Computed values

[r2SCAN+U] CrVOF₃ (P1): formation enthalpy = -2.73 eV atom⁻¹
[DFT-PBE] cubic perovskite CsCaBr3 (Pm-3m): formation enthalpy = -2.00 eV atom⁻¹